First-principles data

layered hexagonal (held flat) GaN with As on 8.33% of the anion sites, no applied stress or strain, modeled with a Ga₄₈N₄₄As₄ cell by HSE06 on r²SCAN+rVV10 geometries (remark: this method missed its lab check) -> calculated bandgap (counting any defect levels) 2.15 eV
wurtzite-structure Al₀.₆₇Sc₀.₃₃N with 4.17% of its cation sites occupied by Lu, 0 GPa, Al₃₀Sc₁₆Lu₂N₄₈ quasirandom supercell, single configuration by HSE06 on r²SCAN+rVV10 geometries (remark: this method missed its lab check) -> calculated bandgap (counting any defect levels) 4.54 eV